compound; functional; ΔEc (Al0.6875Ga0.3125As0.5625P0.4375 relative to In0.125Ga0.875As0.9375P0.0625) [eV]; ΔEv (In0.125Ga0.875As0.9375P0.0625 relative to Al0.6875Ga0.3125As0.5625P0.4375) [eV]; calculated bandgap of In0.125Ga0.875As0.9375P0.0625 [eV]; calculated bandgap of Al0.6875Ga0.3125As0.5625P0.4375 [eV]
In0.125Ga0.875As0.9375P0.0625–Al0.6875Ga0.3125As0.5625P0.4375 heterointerface on GaAs(110); HSE06+SOC; 0.216; 0.587; 1.176; 1.979